Relaxed structures from a DFT study of a single Al adatom on Al(111) with Mn in a quarter of its top layer

They can include metastable forms and reference structures, such as a clean host or a free molecule. Learned potentials proposed many of the starting structures, and made any amorphous part.

A clean slab (Al60Mn4, net moment 14.2 μB), relaxed in r2SCAN+rVV10 with the first 32 atoms held:
64
Lattice="11.284 0 0 5.642 9.7722 0 0 0 22.4" pbc="T T F"
Al 1.411 0.814 2
Al 4.232 0.814 2
Al 7.053 0.814 2
Al 9.874 0.814 2
Al 2.821 3.257 2
Al 5.642 3.257 2
Al 8.463 3.257 2
Al 11.284 3.257 2
Al 4.232 5.701 2
Al 7.053 5.701 2
Al 9.874 5.701 2
Al 12.695 5.701 2
Al 5.642 8.144 2
Al 8.463 8.144 2
Al 11.284 8.144 2
Al 14.105 8.144 2
Al 2.821 1.629 4.303
Al 5.642 1.629 4.303
Al 8.463 1.629 4.303
Al 11.284 1.629 4.303
Al 4.232 4.072 4.303
Al 7.053 4.072 4.303
Al 9.874 4.072 4.303
Al 12.695 4.072 4.303
Al 5.642 6.515 4.303
Al 8.463 6.515 4.303
Al 11.284 6.515 4.303
Al 14.105 6.515 4.303
Al 7.053 8.958 4.303
Al 9.874 8.958 4.303
Al 12.695 8.958 4.303
Al 15.515 8.958 4.303
Al -0.001 0 6.573
Al 2.822 0 6.573
Al 5.642 0 6.573
Al 8.464 0 6.573
Al 1.411 2.444 6.573
Al 4.231 2.443 6.572
Al 7.053 2.444 6.573
Al 9.873 2.443 6.572
Al 2.821 4.886 6.573
Al 5.643 4.886 6.573
Al 8.463 4.886 6.573
Al 11.284 4.886 6.573
Al 4.231 7.33 6.573
Al 7.053 7.329 6.572
Al 9.873 7.33 6.573
Al 12.695 7.329 6.572
Mn 1.411 0.814 8.738
Mn 7.053 0.814 8.738
Mn 4.232 5.701 8.738
Mn 9.874 5.701 8.738
Al 4.231 0.822 8.9
Al 9.874 0.822 8.9
Al 2.828 3.254 8.9
Al 5.635 3.254 8.9
Al 8.47 3.254 8.9
Al 11.277 3.254 8.9
Al 7.053 5.708 8.9
Al 12.695 5.708 8.9
Al 5.649 8.14 8.9
Al 8.456 8.14 8.9
Al 11.291 8.14 8.9
Al 14.098 8.14 8.9

A clean slab (Al60Mn4, net moment 11.1 μB), relaxed in PBEsol with the first 32 atoms held:
64
Lattice="11.3542 0 0 5.6771 9.833 0 0 0 22.5393" pbc="T T F"
Al 1.419 0.819 2.012
Al 4.258 0.819 2.012
Al 7.096 0.819 2.012
Al 9.935 0.819 2.012
Al 2.839 3.278 2.012
Al 5.677 3.278 2.012
Al 8.516 3.278 2.012
Al 11.354 3.278 2.012
Al 4.258 5.736 2.012
Al 7.096 5.736 2.012
Al 9.935 5.736 2.012
Al 12.774 5.736 2.012
Al 5.677 8.194 2.012
Al 8.516 8.194 2.012
Al 11.354 8.194 2.012
Al 14.193 8.194 2.012
Al 2.838 1.639 4.33
Al 5.677 1.639 4.33
Al 8.516 1.639 4.33
Al 11.354 1.639 4.33
Al 4.258 4.097 4.33
Al 7.096 4.097 4.33
Al 9.935 4.097 4.33
Al 12.774 4.097 4.33
Al 5.677 6.555 4.33
Al 8.516 6.555 4.33
Al 11.354 6.555 4.33
Al 14.193 6.555 4.33
Al 7.096 9.014 4.33
Al 9.935 9.014 4.33
Al 12.774 9.014 4.33
Al 15.612 9.014 4.33
Al 0.005 0.003 6.605
Al 2.834 0.003 6.605
Al 5.682 0.003 6.605
Al 8.511 0.003 6.605
Al 1.419 2.453 6.605
Al 4.258 2.458 6.569
Al 7.096 2.453 6.605
Al 9.935 2.458 6.569
Al 2.843 4.919 6.605
Al 5.672 4.919 6.605
Al 8.521 4.919 6.605
Al 11.349 4.919 6.605
Al 4.258 7.369 6.605
Al 7.096 7.375 6.569
Al 9.935 7.369 6.605
Al 12.774 7.375 6.569
Mn 1.419 0.819 8.638
Mn 7.096 0.819 8.638
Mn 4.258 5.736 8.638
Mn 9.935 5.736 8.638
Al 4.258 0.831 8.905
Al 9.935 0.831 8.905
Al 2.849 3.272 8.905
Al 5.667 3.272 8.905
Al 8.526 3.272 8.905
Al 11.344 3.272 8.905
Al 7.096 5.747 8.905
Al 12.774 5.747 8.905
Al 5.687 8.188 8.905
Al 8.506 8.188 8.905
Al 11.364 8.188 8.905
Al 14.183 8.188 8.905

A clean slab (Al60Mn4, net moment 12.7 μB), relaxed in RPBE with the first 32 atoms held:
64
Lattice="11.4993 0 0 5.7497 9.9587 0 0 0 22.8274" pbc="T T F"
Al 1.437 0.83 2.038
Al 4.312 0.83 2.038
Al 7.187 0.83 2.038
Al 10.062 0.83 2.038
Al 2.875 3.32 2.038
Al 5.75 3.32 2.038
Al 8.625 3.32 2.038
Al 11.499 3.32 2.038
Al 4.312 5.809 2.038
Al 7.187 5.809 2.038
Al 10.062 5.809 2.038
Al 12.937 5.809 2.038
Al 5.75 8.299 2.038
Al 8.624 8.299 2.038
Al 11.499 8.299 2.038
Al 14.374 8.299 2.038
Al 2.875 1.66 4.385
Al 5.75 1.66 4.385
Al 8.625 1.66 4.385
Al 11.499 1.66 4.385
Al 4.312 4.149 4.385
Al 7.187 4.149 4.385
Al 10.062 4.149 4.385
Al 12.937 4.149 4.385
Al 5.75 6.639 4.385
Al 8.624 6.639 4.385
Al 11.499 6.639 4.385
Al 14.374 6.639 4.385
Al 7.187 9.129 4.385
Al 10.062 9.129 4.385
Al 12.937 9.129 4.385
Al 15.812 9.129 4.385
Al 0.002 0.001 6.684
Al 2.873 0.001 6.684
Al 5.752 0.001 6.684
Al 8.623 0.001 6.684
Al 1.437 2.487 6.684
Al 4.312 2.49 6.662
Al 7.187 2.487 6.684
Al 10.062 2.49 6.662
Al 2.877 4.981 6.684
Al 5.748 4.981 6.684
Al 8.627 4.981 6.684
Al 11.497 4.981 6.684
Al 4.312 7.467 6.684
Al 7.187 7.469 6.662
Al 10.062 7.467 6.684
Al 12.937 7.469 6.662
Mn 1.437 0.83 8.813
Mn 7.187 0.83 8.813
Mn 4.312 5.809 8.813
Mn 10.062 5.809 8.813
Al 4.312 0.841 9.031
Al 10.062 0.841 9.031
Al 2.884 3.314 9.031
Al 5.74 3.314 9.031
Al 8.634 3.314 9.031
Al 11.49 3.314 9.031
Al 7.187 5.82 9.031
Al 12.937 5.82 9.031
Al 5.759 8.293 9.031
Al 8.615 8.293 9.031
Al 11.509 8.293 9.031
Al 14.365 8.293 9.031

A clean slab (Al60Mn4, net moment 12.6 μB), relaxed in RPBE with the first 32 atoms held:
64
Lattice="11.4993 0 0 5.7497 9.9587 0 0 0 22.8274" pbc="T T F"
Al 1.437 0.83 2.038
Al 4.312 0.83 2.038
Al 7.187 0.83 2.038
Al 10.062 0.83 2.038
Al 2.875 3.32 2.038
Al 5.75 3.32 2.038
Al 8.625 3.32 2.038
Al 11.499 3.32 2.038
Al 4.312 5.809 2.038
Al 7.187 5.809 2.038
Al 10.062 5.809 2.038
Al 12.937 5.809 2.038
Al 5.75 8.299 2.038
Al 8.624 8.299 2.038
Al 11.499 8.299 2.038
Al 14.374 8.299 2.038
Al 2.875 1.66 4.385
Al 5.75 1.66 4.385
Al 8.625 1.66 4.385
Al 11.499 1.66 4.385
Al 4.312 4.149 4.385
Al 7.187 4.149 4.385
Al 10.062 4.149 4.385
Al 12.937 4.149 4.385
Al 5.75 6.639 4.385
Al 8.624 6.639 4.385
Al 11.499 6.639 4.385
Al 14.374 6.639 4.385
Al 7.187 9.129 4.385
Al 10.062 9.129 4.385
Al 12.937 9.129 4.385
Al 15.812 9.129 4.385
Al 0.002 0.001 6.684
Al 2.873 0.001 6.684
Al 5.752 0.001 6.684
Al 8.623 0.001 6.684
Al 1.437 2.487 6.684
Al 4.312 2.49 6.662
Al 7.187 2.487 6.684
Al 10.062 2.49 6.662
Al 2.877 4.981 6.684
Al 5.748 4.981 6.684
Al 8.627 4.981 6.684
Al 11.497 4.981 6.684
Al 4.312 7.467 6.684
Al 7.187 7.469 6.662
Al 10.062 7.467 6.684
Al 12.937 7.469 6.662
Mn 1.437 0.83 8.813
Mn 7.187 0.83 8.813
Mn 4.312 5.809 8.813
Mn 10.062 5.809 8.813
Al 4.312 0.841 9.031
Al 10.062 0.841 9.031
Al 2.884 3.314 9.031
Al 5.74 3.314 9.031
Al 8.634 3.314 9.031
Al 11.49 3.314 9.031
Al 7.187 5.82 9.031
Al 12.937 5.82 9.031
Al 5.759 8.293 9.031
Al 8.615 8.293 9.031
Al 11.509 8.293 9.031
Al 14.365 8.293 9.031
